Computed values

| Compound | Space group | Case | Method | Result |
|---|---|---|---|---|
| SiO2 | C2, #5 | N_O (site 3 of 8), 12.5% N doping | PBE | lattice constant a 7.751 Å; lattice constant b 12.16 Å; lattice constant c 4.981 Å; mean distance from the doped site to its 2 nearest neighbours 1.696 Å; change in volume per atom 2.946 % |
| Se | P3121 | Sb substituting for Se, under -0.8% of biaxial strain in the (0001) plane, 1 in 27 | PBE | lattice constant a 4.029 Å; lattice constant c 5.318 Å; mean distance from the doped site to its 2 nearest neighbours 2.672 Å; change in volume per atom 0.699 % |
| NbSeTe | P-3m1, #164 | - | PBE+D3(BJ) | lattice constant a 3.531 Å; lattice constant c 12.99 Å |
| rhombohedral CsGeBr3 | - | Sb_Ge, on 1 of 7 sublattice sites | PBEsol | lattice constant a 7.786 Å; lattice constant c 9.521 Å; mean distance from the doped site to its 6 nearest neighbours 2.802 Å; change in volume per atom -0.347 % |
| BaPtP | P213, #198 | K_Ba, 25% K doping | PBE | lattice constant a 6.574 Å; mean distance from the doped site to its 20 nearest neighbours 3.682 Å; change in volume per atom -1.005 % |
| Li2NbBiO6 | R3, #146 | Zr_Bi, on 1 of 4 sublattice sites | LDA | lattice constant a 5.285 Å; lattice constant c 13.91 Å; mean distance from the doped site to its 6 nearest neighbours 2.087 Å; change in volume per atom -0.761 % |
| CdZn3S2Se2 | P3m1, #156 | N_S (next to 4 Zn), on 1 of 8 sublattice sites | PBE | lattice constant a 3.954 Å; lattice constant c 13.34 Å; mean distance from the doped site to its 4 nearest neighbours 2.004 Å; change in volume per atom -3.196 % |
| SiC | P3m1, #156 | N_C (site 3 of 5), on 1 of 20 sublattice sites | PBE | lattice constant a 3.096 Å; lattice constant c 12.65 Å; mean distance from the doped site to its 4 nearest neighbours 1.934 Å; change in volume per atom -0.542 % |
| NbMoTe4 | P-6m2, #187 | Sb_Te (next to 3 Mo), +2.4% equibiaxial strain parallel to (0001), Sb doping level 6.25% | rev-vdW-DF2 | lattice constant a 3.690 Å; lattice constant c 13.62 Å; mean distance from the doped site to its 3 nearest neighbours 2.772 Å; change in volume per atom -0.502 % |
| Ni3Fe | I4/mmm, #139 | Ga_Fe, on 1 of 8 sublattice sites | PBEsol | lattice constant a 3.490 Å; lattice constant c 6.981 Å; mean distance from the doped site to its 12 nearest neighbours 2.493 Å; change in volume per atom 0.398 % |
| La2AgCuSi2 | P-6m2, #187 | In_Ag, on 1 of 4 sublattice sites | PBEsol | lattice constant a 4.257 Å; lattice constant c 8.447 Å; mean distance from the doped site to its 3 nearest neighbours 2.532 Å; change in volume per atom 1.224 % |
| MnPt2Ni9 | P2/m, #10 | Cu_Pt, on 1 of 4 sublattice sites | PBEsol | lattice constant a 5.028 Å; lattice constant b 3.549 Å; lattice constant c 7.954 Å; mean distance from the doped site to its 12 nearest neighbours 2.499 Å; change in volume per atom -1.482 % |